According to HSE06, PbTi3O7 (P21/m, No. 11) has a calculated least direct gap of 3.64 eV, a density of 5.25 g/cm³ and an energy above competing phases of 42 meV/atom. When PbTi3O7 (P21/m) is measured, the density is 5790 kg/m³, or 5.79 g/cm³ (monoclinic). According to HSE06+D3, ordered Sn0.5Ge0.5Se0.5S0.5 (R3m, No. 160) has a calculated least direct gap of 0.48 eV, a density of 5.22 g/cm³ and an energy above competing phases of 86 meV/atom.